Computed values

## tetragonal TaP [I4₁md]
DFT (r2SCAN) results
net magnetic moment μ: 0.00 μB/atom

## tetragonal InZn₂AgO₄ [I-42m]
DFT (r2SCAN) results
net magnetic moment μ: 0.00 μB/atom

## CdZn4Te4S [I-4]
DFT (r2SCAN) results
net magnetic moment μ: 0.00 μB/atom

## chalcopyrite ZnSiSb₂
HSE06+D3 results
net magnetic moment μ: 0.00 μB/atom

## rutile RuO₂
DFT-PBEsol results
net magnetic moment μ: 0.00 μB/atom

## tetragonal Au₂Zr [I4/mmm]
r2SCAN+rVV10 results
remark: the magnetic order is undecided
net magnetic moment μ: 0.00 μB/atom

## Mg3IrO6 [R3]
DFT (r2SCAN) results
remark: the magnetic order is undecided
net magnetic moment μ: 0.00 μB/atom

## orthorhombic MoTi₁₅Pb₁₆O₄₈ [Fmm2]
DFT (r2SCAN) results
net magnetic moment μ: 0.00 μB/atom

## NaSrSnNbO6 [P21]
r2SCAN+rVV10 results
net magnetic moment μ: 0.00 μB/atom

## B-Ta₂O₅
r2SCAN+rVV10 results
net magnetic moment μ: 0.00 μB/atom

## monoclinic TeSe₆Cl₂ [C2/c]
r2SCAN+rVV10 results
net magnetic moment μ: 0.00 μB/atom

## triclinic NbIn₂₀Bi₁₁Se₄₈ [P1]
r2SCAN+rVV10 results
net magnetic moment μ: 0.00 μB/atom

## Ca7MgPd8Te8O48 [P-3]
r2SCANh results
net magnetic moment μ: 0.00 μB/atom

## hexagonal antiperovskite Ba₃NaN
r2SCAN+rVV10 results
remark: the magnetic order is undecided
net magnetic moment μ: 0.09 μB/atom

## hexagonal GeSb₄Te₇ [P-3m1]
r2SCAN+D4 results
net magnetic moment μ: 0.00 μB/atom

## monoclinic Ca₃Na₂Si₃O₁₀ [C2/c]
PBE0 results
net magnetic moment μ: 0.00 μB/atom

## cubic HfNi₂Ge [Fm-3m]
DFT (r2SCAN) results
net magnetic moment μ: 0.00 μB/atom

## cubic HgPt₄Nd [F-43m]
DFT (r2SCAN) results
remark: 4f moments left out
net magnetic moment μ: 0.00 μB/atom

## Dy2MgTiO6 [P21/c]
r2SCAN0 results
remark: 4f moments left out
net magnetic moment μ: 0.00 μB/atom

## monoclinic GaLaTe₂ [P2₁/m]
HSE06+D3 results
net magnetic moment μ: 0.00 μB/atom

## LuMoO3 [Pnma]
r2SCAN+U results
net magnetic moment μ: 0.00 μB/atom

## TiMo4 [I4/m]
DFT (r2SCAN) results
net magnetic moment μ: 0.00 μB/atom

## hexagonal NiMg₂
DFT (r2SCAN) results
net magnetic moment μ: 0.00 μB/atom

## Ag12HgS6 [R-3]
hybrid DFT (HSE06) results
net magnetic moment μ: 0.00 μB/atom

## tetragonal AlInHgTe₄ [I-4]
r2SCAN+rVV10 results
net magnetic moment μ: 0.00 μB/atom

## Li2Mg2Ag5 [I4/mmm]
DFT (r2SCAN) results
net magnetic moment μ: 0.00 μB/atom

## orthorhombic V₂TlSbO₈ [Pnma]
hybrid DFT (HSE06) results
net magnetic moment μ: 0.00 μB/atom

## hexagonal BiPt₂Sb [P-6m2]
r2SCAN+rVV10 results
net magnetic moment μ: 0.00 μB/atom

## tetragonal Zr₃Ra₄O₁₀ [I4/mmm]
DFT (r2SCAN) results
net magnetic moment μ: 0.00 μB/atom

## triclinic Y₁₃Gd₃O₂₄ [P1]
DFT (r2SCAN) results
remark: the magnetic order is undecided
net magnetic moment μ: 0.17 μB/atom

## Ba3Lu4O9 [R3]
r2SCAN+rVV10 results
net magnetic moment μ: 0.00 μB/atom

## Sr2Eu2In2N [I41/amd]
r2SCAN+rVV10 results
net magnetic moment μ: 0.00 μB/atom